{"compound": "the reaction SiHCl3* → SiHCl2* + Cl* on Ni-terminated δ-Ni2Si(100) (axes b < a < c) precovered with 5.7 CO per nm²", "system": "1.05 nm² cell", "method": "harmonic transition-state theory on optB88-vdW//rev-vdW-DF2", "remark": "the same calculation in rev-vdW-DF2 missed its lab check on clean surfaces' barriers; the layer rearranges into a higher form than its reference, and a lower one may exist; it may split as it lands; the saddle has no imaginary mode on a rigid slab; the barrier may be too low, as DFT didn't follow the whole path", "lg(k_fwd/s⁻¹) at 200 °C": 7.2, "lg(k_fwd/s⁻¹) at 300 °C": 8.1, "lg(k_fwd/s⁻¹) at 400 °C": 8.7}
{"compound": "indium zinc oxide (amorphous, 1 In per 1 Zn)", "system": "O atom (bonded to 3 In and 1 Zn; 3.02 Å from the defect) at interstitial H (charge -1; as a hydroxyl; nearest metals Zn at 2.5 Å, Zn at 2.5 Å, In at 2.6 Å, In at 2.9 Å and In at 3.1 Å)", "method": "r2SCAN meta-GGA", "remark": "such values missed their lab check; a learned potential made the glass; it may ionize in a larger cell; metals trap two of the electrons, and in HSE06 such forms are almost never as stable as charge +1; includes a lasting rearrangement of the glass", "¹⁷O NMR quadrupolar coupling parameter C_Q [MHz]": -1.98, "EFG asymmetry parameter η": 0.83}
{"compound": "LiNbO3-type lithium tantalate", "system": "Pd on the Ta site (Pd_Ta)", "method": "r2SCAN meta-GGA", "nearest-neighbor Pd-O distance (charge state +2) [Å]": 1.96, "Pd off-site displacement, q = +2 [Å]": 0.13, "nearest-neighbor Pd-O distance (charge state +1) [Å]": 1.93, "Pd off-site displacement, q = +1 [Å]": 0.08, "nearest-neighbor Pd-O distance (charge state 0) [Å]": 1.90, "Pd off-site displacement, q = 0 [Å]": 0.09}
{"compound": "alpha-quartz GeO2", "space_group": "P3121", "system": "Al on Ge's site next to F on O's site, charge -1, spin 1/2, about C1 symmetry, nucleus: O with 2 Ge at 1.73 to 1.79 Å, 1.79 Å from the atom with the most spin, the higher in isotropic coupling's size of 2 such", "method": "r2SCAN on HSE06 geometries", "remark": "this charge is never the stable one", "¹⁷O quadrupolar coupling constant CQ [MHz]": -6.38, "integrated spin magnetization in the atom's Voronoi volume [electrons]": 0.137}
{"compound": "4H-SiC(11-20), clean before adsorbing 0.9 S nm⁻²", "system": "removal of one surface atom as SiS(g), 1.07 nm² surface cell", "method": "r2SCAN+rVV10", "remark": "not checked against measurements; an upper bound", "E_rem, lowest value among the sites found, any ligands sourced from the surface [eV]": 5.28}
{"compound": "amorphous mixed oxide of indium, gallium and zinc in the atomic proportions 2:3:1", "system": "O atom (bonded to 2 Ga and 1 Zn; 2.89 Å from the defect) at an O vacancy (charge 0; the missing O was bonded to 2 In and 2 Ga; nearest metals Ga at 1.7 Å, In at 1.9 Å, Ga at 2.6 Å, In at 2.7 Å and Ga at 3.6 Å)", "method": "r2SCAN meta-GGA", "remark": "such values missed their lab check; a learned potential made the glass", "¹⁷O NMR quadrupolar coupling parameter C_Q [MHz]": 6.30, "EFG asymmetry parameter η": 0.14}
{"compound": "monoclinic gallium oxide", "system": "Be–Li defect pair (Be_Ga–Li_i), charge +1, spin 1/2, on the Ga site with 4 O at a mean 1.84 Å, about Cs symmetry, nucleus: Ga with 4 O at 1.82 to 1.89 Å, 4.25 Å from the atom with the most spin, mean of 2 alike", "method": "r2SCAN on HSE06 geometries", "remark": "the isotropic part lacks core polarization; in a test radical the isotropic part was over 25% off the all-electron value", "Fermi contact term for ⁶⁹Ga [MHz]": -11.1, "dipolar hyperfine coupling T(⁶⁹Ga) (A∥ = A_iso + 2T) [MHz]": 1.16}
{"compound": "monoclinic hafnium oxide", "space_group": "P2_1/c, No. 14", "system": "Sr–vacancy defect pair (Sr_Hf–Vac_O), O site surrounded by 3 Hf atoms averaging 2.08 Å away, m_tot(q = -1) = 1 μB, m_tot(q = -2) = 0 μB", "method": "r2SCAN + one-dimensional multiphonon theory with HSE06 coupling", "remark": "other routes probably dominate; such values missed their lab check badly, and real capture can be far faster", "electron-capture cross section of the -1 charge state at room temperature, direct multiphonon process [cm²]": 5.8e-20}
{"compound": "the reaction Ru(cymene)(chd)* → Ru(cyclo[C(C(CH3)2)CHCHC(CH3)CHCH])(chd)* + H* on Ru(10-11)", "system": "chd: 1,3-cyclohexadiene, cymene: p-cymene", "method": "harmonic transition-state theory on r2SCAN+rVV10//rev-vdW-DF2", "remark": "the same calculation in rev-vdW-DF2 missed its lab check on barriers; an adsorbate's ring lies on the surface, and has nearly left its metal", "log10 of the site-normalized backward rate constant in s⁻¹ at unit coverages, 300 °C": -23.3}
{"compound": "vanadium aluminum carbide", "space_group": "P6_3/mmc, No. 194", "system": "O trapped at a vacancy of C, O adjacent to 6 V", "method": "r2SCAN meta-GGA", "O vibrational energy ħω (lowest of three modes, frozen host lattice) [meV]": 58, "O vibrational energy ħω (middle of three modes, frozen host lattice) [meV]": 60, "highest vibrational mode energy ħω of O (host atoms fixed) [meV]": 60}
{"compound": "LiF(100)", "system": "ligand transfer F* + AlCl(CH3)2 → Cl* + AlF(CH3)2, which hands Cl to a top Li atom (originally bonded to 5 F), 1.18 nm² cell", "method": "r2SCAN+rVV10", "remark": "this method missed its lab check on barriers; no saddle was found", "reaction barrier with respect to the adsorbed reactant [eV]": 1.52}
{"compound": "ZrCl4 adsorbed on bare RuO2(110)", "system": "coverage 0.85 per nm², intact", "method": "r2SCAN+rVV10", "remark": "partly dissociated, with a bond stretched by over 18%; the slab's magnetism is unchecked; the slab's magnetism is probably much exaggerated", "shortest bond from adsorbate Cl to surface Ru [Å]": 2.38, "shortest bond from adsorbate Zr to surface O [Å]": 2.09, "maximum adsorption-induced Zr–Cl bond length change [Å]": 0.439}